* Mg2MnCr3S8 in R-3m: r2SCAN root-mean-square displacement of sulfur along the c axis at 298 K 0.095 Å, root-mean-square displacement of sulfur perpendicular to the c axis at 298 K 0.093 Å